V4RhPt (F-43m), +3.6% (001) biaxial strain, out-of-plane dimension fixed / r2SCAN / D(E) averaged from about 0.2 eV below to about 0.2 eV above EF 0.870 states/eV per atom / E_strain 47.00 meV/atom / mean in-plane normal stress in the tension-positive convention 14.50 GPa
Ni7Ge (P-6m2), +3.6% (0001) biaxial strain, out-of-plane dimension fixed / HSE06 (remark: doubtful: the cell isn't fully relaxed) / D(E) averaged from about 0.2 eV below to about 0.2 eV above EF 0.325 states/eV per atom / spin polarization near the Fermi level -33.58 % / maximum atom-resolved spin moment 1.000 μ_B / E_strain 66.45 meV/atom / mean in-plane normal stress in the tension-positive convention 7.257 GPa
ZrRuMnAl (F-43m) / PBEsol / D(E) averaged from about 0.2 eV below to about 0.2 eV above EF 1.099 states/eV per atom / avg. Fermi velocity vF 1.679 10⁵ m/s / spin polarization near the Fermi level -90.62 % / maximum atom-resolved spin moment 1.960 μ_B / magnetocrystalline anisotropy energy (MAE, easy axis positive) 0.000 meV/atom / E_MCA/V (easy axis positive) 0.000 MJ/m³
GdAu2Mg (Fm-3m), constrained to the GdAu2Li lattice / HSE06 / D(E) averaged from about 0.2 eV below to about 0.2 eV above EF 0.530 states/eV per atom / spin polarization near the Fermi level -1.41 % / C11 115.7 GPa / C12 79.51 GPa / C44 -0.70 GPa / maximum atom-resolved spin moment 7.174 μ_B
TaSe2 (R-3m), under uniaxial strain of +2.4% in the [1-100] direction, other dimensions fixed / vdW-DF2 / D(E) averaged from about 0.2 eV below to about 0.2 eV above EF 0.763 states/eV per atom / avg. Fermi velocity vF 3.622 10⁵ m/s / E_strain 4.307 meV/atom / tension-positive uniaxial stress 2.142 GPa
Ti3Pd5 (P4/mmm), -1.2% uniaxial strain along [100] / SOGGA / D(E) averaged from about 0.2 eV below to about 0.2 eV above EF 0.668 states/eV per atom / E_strain 0.342 meV/atom / tension-positive uniaxial stress -0.481 GPa
CdMoN2 (P6_3mc), constrained to the ZnMoN2 lattice / SCAN / D(E) averaged from about 0.2 eV below to about 0.2 eV above EF 0.059 states/eV per atom
cubic Laves phase CaRh2 / PBEsol / D(E) averaged from about 0.2 eV below to about 0.2 eV above EF 1.103 states/eV per atom
TiCoPtAl (Pmma), +0.75% uniaxial strain parallel to [010] / PBEsol / D(E) averaged from about 0.2 eV below to about 0.2 eV above EF 0.677 states/eV per atom / E_strain 0.346 meV/atom / tension-positive uniaxial stress 0.813 GPa
1T-PdSe2 / optPBE-vdW / D(E) averaged from about 0.2 eV below to about 0.2 eV above EF 0.431 states/eV per atom / avg. Fermi velocity vF 5.081 10⁵ m/s / Hill shear modulus 19.01 GPa / modulus of elasticity (Hill average) 51.07 GPa / C11 121.2 GPa / C12 49.88 GPa
Zr2VS4Se2 (Cm) / r²SCAN+D3(BJ) / D(E) averaged from about 0.2 eV below to about 0.2 eV above EF 0.338 states/eV per atom / spin polarization near the Fermi level 85.54 % / maximum atom-resolved spin moment 1.332 μ_B
AuCu2Al (P4/mmm), constrained to the PdCu2Al lattice / SCAN+rVV10 / D(E) averaged from about 0.2 eV below to about 0.2 eV above EF 0.275 states/eV per atom / avg. Fermi velocity vF 10.87 10⁵ m/s